MS2 run on hcp Zn in P63/mmc finished: density of states within about 0.2 eV of the Fermi level = 0.185 states/eV per atom, mean Fermi velocity = 14.93 10⁵ m/s
GGA-PBEsol run on tetragonal ordered Zr0.5Hf0.5C in P4/mmm, No. 123 (remark: without LO-TO splitting) finished: top optical phonon = 563 cm⁻¹
GGA-PBEsol run on tetragonal B2AlPSb2 in I-4m2, No. 119 (remark: without LO-TO splitting) finished: top optical phonon = 597 cm⁻¹
MACE-MPA-0 (machine-learned potential) run on hexagonal Ag3Cu3Sn2 in P-6m2, No. 187 finished: bulk modulus = 78 GPa